Compound & System & Functional & Remark & Length of the new Si-F bond in the product [Å] & Length of the new Ge-H bond in the product [Å] \\
\hline
Si$_{0.5}$Ge$_{0.5}$(100)-(2×1) surface, each dimer atom capped by one H & etch step (*Ge)2(*GeH)SiF + HF(g) + H2O(g) → (*Ge)2SiF2 + *GeH2 + H2O(g) (HF breaking the Si-Ge dimer bond, with H2O as the proton's relay), reactant-state bonds at one Si centre: r(Si–F) = 1.61 Å, r(Si–Ge) = 2.38/2.39/2.45 Å, cell area = 1.22 nm² & r2SCAN+rVV10 & one random arrangement of the alloy & 1.60 & 1.52 \\